Task: estimate the GGA-PBEsol result for a substitutional Sn impurity at the As site (SnAs) (site 1 of 3) in Pb2As3O6Br (space group P2_1/m, No. 11) (on 1 of 12 sublattice sites).
Answer: substitution energy 0.7 eV

Q: What does r²SCAN give for a neutral Pb-on-Te antisite (PbTe) (site 2 of 3) in Pb7STe6 (space group P-1, No. 2) (28 atoms per supercell)?
A: The mean outward shift of the defect site's first shell of neighbours is -0.026 Å and the largest shift of a host atom is 0.261 Å.

Q: What does GGA-PBEsol give for the Ir3Ni (110) surface (space group Pmmm, No. 47) (d_slab = 8.7 Å)?
A: The work function is 5.5 eV.

Task: estimate the r²SCAN result for BaSr3Cu2As2O2 (space group Pm).
Answer: formation energy -1.6 eV per atom

Task: estimate the r²SCAN-L result for a substitutional Mg impurity at the Y site (MgY) in YB6 (space group Pm-3m, No. 221) (on 1 of 8 sublattice sites) (remark: doubtful: it includes the strain energy of another functional's geometry).
Answer: substitution energy 2.7 eV

Task: estimate the HSE result for an atomically thin sheet of ZrSnPtS6 (space group Cm, No. 8) (number of layers: 1).
Answer: mean electron effective mass 0.84 electron masses

Q: What does GGA-PBEsol give for a neutral vacant Hf site (VHf) (site 2 of 4) in HfSiC2 (space group P3m1, No. 156) (48-atom supercell, referenced to the pure elements) (remark: doubtful: the cell isn't fully relaxed)?
A: The formation energy is 8.3 eV.

Task: estimate the r²SCAN result for Cd substituting for Ni in Ni2SiO4 (space group Fd-3m) (1 in 8).
Answer: net spin moment of the cell 14 μB and largest spin moment on one atom 1.689 μB

Q: What does TASK give for CaV2O5 (space group Pmmn) (remark: not the ground state)?
A: The largest spin moment on one atom is 1.106 μB.

Q: What does r²SCAN give for NiV2Se4 (space group P-1, No. 2)?
A: The calculated band gap is 0.0 eV.

Task: estimate the r²SCAN+rVV10 result for ZrPtIn5 (space group P4/mmm, No. 123).
Answer: density of states within about 0.4 eV of the Fermi level 0.417 states/eV per atom

Task: estimate the r²SCAN+D3(BJ)-ATM result for neutral O at an interstitial site (O_i) in WCu4 (space group Pm, No. 6) (in the copper-rich limit, using a cell of 30 atoms) (remark: doubtful: it includes the strain energy of another functional's geometry).
Answer: formation energy -2.4 eV

Task: estimate the HSEsol result for a neutral vacant Ti site (VTi) (12-fold site) in Ti4N (space group Pm-3m, No. 221) (35 atoms per supercell).
Answer: density of states within about 0.4 eV of the Fermi level 0.652 states/eV per atom

Q: What does LDA+U give for a substitutional Co impurity at the Sn site (CoSn) in tetragonal rutile SnO2 (on 1 of 8 sublattice sites) (remark: doubtful: the moment doesn't fit the electron count, so bands are partly filled on this k-mesh)?
A: The net spin moment of the cell is 4.801 μB and the largest spin moment on one atom is 3.204 μB.

Q: What does rev-vdW-DF2 give for the (100) surface of Sc2Ru3Al (space group Cmmm) (8.7 Å film) (remark: doubtful: it includes the strain energy of another functional's geometry)?
A: The surface energy is 2.2 J/m².

Q: What does GGA-PBEsol give for LaIn2S4 (space group Cmmm, No. 65)?
A: The calculated band gap is 0.0 eV.